Crystal, Symmetry, Case, Theory, Remark, top zone-centre optical mode [cm-1]
AlB4N5, I-4m2, -2% uniaxial strain along [110], r2SCAN, without LO-TO splitting, 1224
YWN3, R3c, "-3% uniaxial strain along [11-20], other dimensions held", PBEsol, without LO-TO splitting, 1009
aluminum niobate, F4̄3m, -, PBEsol, without LO-TO splitting, 1031
Ti3Te5Se, R3, -, r²SCAN+D3(BJ), without LO-TO splitting, 278
TiNb₄, C2/m, -, PET-OMat-S (machine-learned potential), without LO-TO splitting, 182
InAlTe₃, P2₁/m, cell parameters taken from BiAlTe₃, PBEsol, without LO-TO splitting, 364
cadmium cyanamide, R3̄m, under biaxial strain of +3% in the (112̄0) plane, r2SCAN, without LO-TO splitting, 2045
InGa₃P₂Sb₂, Pm, -3% uniaxial deformation along [100], SevenNet-l3i5 (machine-learned potential), without LO-TO splitting, 317
ZnY₃N, Pm3̄m, -, r2SCAN, without LO-TO splitting, 381
In₃Al₃P₂Sb₄, P3m1, cell parameters taken from Ga₃Al₃P₂Sb₄, PBEsol, without LO-TO splitting, 459
Zr₂VMo, Fm3̄m, -, HSE06, not the ground state; doubtful; without LO-TO splitting, 220
In₂B₃As₃Sb₂, Imm2, at 16 GPa, PET-MAD-S 1.6 (machine-learned potential), doubtful: it relaxed to a cell whose proportions differ from the given one's by over 8%; without LO-TO splitting, 740